{"formula": "rubidium palladium platinum oxide Rb2Pd3PtO6", "sg": "R-3m", "xc": "r2SCAN meta-GGA", "quadrupole coupling size (O) [MHz]": 3.30, "highest NQR line (O) [MHz]": 0.873}
{"formula": "calcium nickel gallium boride Ca3Ni6GaB2", "sg": "R-3m", "xc": "r2SCAN meta-GGA", "quadrupole coupling size (Ga) [MHz]": 6.60, "highest NQR line (Ga) [MHz]": 3.30, "field gradient Vzz (B) [×10²¹ V/m²]": -0.28, "field gradient's asymmetry (B)": 0.00, "quadrupole coupling size (B) [MHz]": 0.278, "highest NQR line (B) [MHz]": 0.139}
{"formula": "vanadium indium antimonide V6InSb", "sg": "Pm-3", "xc": "r2SCAN meta-GGA", "quadrupole coupling size (In) [MHz]": 45.6, "highest NQR line (In) [MHz]": 7.61, "field gradient Vzz (Sb) [×10²¹ V/m²]": 3.17, "field gradient's asymmetry (Sb)": 0.00, "quadrupole coupling size (Sb) [MHz]": 41.6, "highest NQR line (Sb) [MHz]": 12.5}
{"formula": "manganese titanium sulfide Mn2TiS4", "sg": "C2/m", "xc": "r2SCAN meta-GGA", "quadrupole coupling size (Ti) [MHz]": 17.0, "highest NQR line (Ti) [MHz]": 3.62}